Computed values

formula	space group	case	theory	remark	result
otherwise adsorbate-free Si(001)(2×1)	-	band of the rock of SiH2 bonded to Ge and Si (mixed with the motion of the slab's own bonds; one mode per cell) at the reacting site before the step SiH2* → SiH* + H* (bridging neighbouring atoms of two dimers in one row (Si and Ge)), 2.4 nm² cell	rev-vdW-DF2	-	harmonic normal-mode frequency 391 1/cm
α-quartz SiO2	P3221	carbon-potassium pair (C_{O}–K_{i}), charge 0, C1 symmetry, local vibrational mode: the 2nd highest of 2, in a phonon gap	HSE06 at r2SCAN's lattice	its lab check passed, but had no case like this; may lie within the host's longitudinal optical band	mode frequency (harmonic) 919 1/cm
hydroxylated monoclinic HfO2(001) (bridging OH density 7.6 nm⁻²)	-	band of the antisymmetric Hf-O stretch of O bonded to three Hf (mixed with the bend of OH bonded to three Hf; skeletal bend at Hf bonded to six O; the highest in wavenumber of 3 such; one mode per cell) at the reacting site after the step O-H* + HfCl4 → O-HfCl3* + HCl, 1.1 nm² cell	r2SCAN+rVV10	such values missed their lab check in r2SCAN+rVV10; the product may have lower forms	harmonic normal-mode frequency 632 1/cm; harmonic frequency ω of the deuterated analog (D for H) 641 1/cm
surface-hydroxylated α-Al2O3(0001) with bridge-bonded OH at an areal density of 15.3 nm⁻²	-	band of the O-H stretch of OH bonded to two Al (one mode per cell) at the reacting site after the step O-H* + MoOCl4 → O-MoOCl3* + HCl, 1.4 nm² cell	DFT-PBEsol	such values missed their lab check in r2SCAN+rVV10; the product may have lower forms	harmonic normal-mode frequency 3722 1/cm
(0001) surface of β-Si3N4 bearing 6.0 NH2 and 6.0 NH per square nanometer	-	band of the C-C stretch of CH3 bonded to C (mixed with the rock of CH3 bonded to C; one mode per cell) at the reacting site after the step N-H* + Hf(NEtMe)4 → N-Hf(NEtMe)3* + HNEtMe, 1.5 nm² cell	DFT-PBEsol	such values missed their lab check in r2SCAN+rVV10; the product may have lower forms	harmonic normal-mode frequency 1036 1/cm